DFT results

Formula & Case & Method & Remark & ΔE$_r$ for the most favorable site identified (isolated reactants → isolated products) [eV] \\
\hline
fluorinated bixbyite Y2O3(111), with 9.3 F per nm² & etch step *YF3 + *O + HF(g) + HF(g) → *YF3-F + *O-H + HF(g) (HF splitting its H-F bond over YF3 and O, with a second HF as the proton's relay), 1.94 nm² cell & rev-vdW-DF2//r²SCAN+rVV10 & not checked against measurements; an adsorbed atom ends beneath the surface; the surface has many forms, and lower ones may exist & -0.56 \\